First-principles data

LAK on r2SCAN geometries gives an In atom (neighbours O at 2.07, 2.12 and 2.20 Å; H at 1.91 Å; nearest metal Zn at 2.66 Å; 1.9 Å from the defect) with the most spin in its sphere at an O vacancy holding one H (charge 0; as H on metal; the missing O was bonded to 2 In and 1 Zn; nearest metals Zn at 1.9 Å, In at 1.9 Å, In at 2.9 Å, In at 2.9 Å and Ga at 3.2 Å) in a-In–Ga–Zn–O with cation ratio In:Ga:Zn = 4:2:3 (remark: not checked against measurements; a learned potential made the glass; the isotropic part lacks core polarization; this form is never the stable one in HSE06) an A_iso(¹¹⁵In) of 2841 MHz, a principal hyperfine parameter Aii of ¹¹⁵In (smallest in magnitude) of 2733 MHz, an intermediate-magnitude principal value of the ¹¹⁵In hyperfine tensor of 2747 MHz and a ¹¹⁵In hyperfine interaction along the principal axis of strongest coupling of 3043 MHz. r²SCAN gives interfacial W at coincident Rh(111)/TiN(001) (optimal segregation site, A = 1.00 nm² per solute, coincidence lattice of 16:11 surface meshes, azimuthal rotation 4.3°, TiN strained by 2.4% and -0.8%) (remark: an idealized interface, with no sites tried inside the TiN) a minimum W-Rh distance from the solute of 2.61 Å, a net Bader charge of the W solute of 1.18 e, an atomic magnetic moment of the W solute, Hirshfeld partitioning of 0.00 μ_B and a Voronoi atomic volume of segregated W of 13.8 Å3. HSE06 (partly with r2SCAN force constants) + T-matrix and Boltzmann transport predicts that H in an interstitial position (H_i) in rutile GeO2 (q = +1, defect density 1×10²⁰ cm⁻³, without phonon-carrier scattering) (remark: the same calculation in r2SCAN missed its lab check on dopants that give free carriers; the defect's scattering is probably a little low) has an average phonon-defect scattering rate at 1.5 THz of 0.11 ns⁻¹, an average phonon-defect scattering rate at 2 THz of 0.33 ns⁻¹, an average phonon-defect scattering rate at 3 THz of 1.9 ns⁻¹, an average phonon-defect scattering rate at 4 THz of 8.5 ns⁻¹, an average phonon-defect scattering rate at 6 THz of 29 ns⁻¹ and an average phonon-defect scattering rate at 8 THz of 31 ns⁻¹. r2SCAN molecular dynamics gives one impact of a neutral 25 eV Kr atom on bare (110) face of Mo (at normal incidence, aiming point 0.1 Å from the highest Mo atom, line of incidence 0.10 Å from surface Mo and 1.47 Å from Mo at a depth of 2.1 Å, substrate at 0 K) (remark: one trajectory, not a mean) a reflected Kr kinetic energy of 1.37 eV, a kinetic energy of reflected krypton normalised to its impact energy (E/E0) of 5.5 %, a Kr reflection angle (from the surface normal) of 16 ° and a θ_scat of reflected Kr (measured from the incident direction) of 164 °.